Within r2SCAN meta-GGA, the (001) surface of Ca$_5$Si$_3$ (space group I4/mcm, #140) is found to have a work function φ of 3.91 eV.
Experiment gives In4Se3 (Pnnm) a band gap of 0.65 eV. Within r2SCAN+rVV10, In4Se3 (space group R-3m) is found to have a calculated band gap E$_g$ of 0.00 eV.
The (01$\bar{1}$8) surface of Zr$_3$TaN$_4$ (space group R$\bar{3}$m, #166) was studied in r2SCAN meta-GGA, where its E$_{surf}$ equals 1.46 J/m^2.
N replacing O in Lu$_2$O$_2$Se (space group P6$_3$/mmc, #194) was studied in r2SCAN+rVV10, against HSE06's band edges, where its depth of the impurity acceptor level above the top of the valence band equals 0.12 eV and its min(E$_T$ − E$_V$, E$_C$ − E$_T$) for the deepest defect level equals 0.12 eV.
Within r2SCAN+rVV10, InGaTe$_2$ (space group Pnma, #62) is found to have an E$_{compound}$ − E$_{competing}$ phases of 12 meV/atom.
Within r2SCAN meta-GGA, BaZr$_4$N$_6$ (space group P2/c, #13) is found to have a ρ of 5.68 g/cm³, an E$_{compound}$ − E$_{competing}$ phases of -38 meV/atom and an E$_{coh}$ per atom of 6.61 eV per atom.
Within r2SCANh, CaY2HfSe6 (space group C2/m) is found to have a calculated smallest direct gap of 2.72 eV, a calculated band-gap energy (incl. SOC) of 2.07 eV, a ρ of 5.05 g/cm³ and an E$_{compound}$ − E$_{competing}$ phases of 13 meV/atom.
RuIrSbTeS$_2$ (space group P2$_1$, #4) was studied in r2SCAN+rVV10, where its cell volume per atom equals 18.4 Å^3/atom.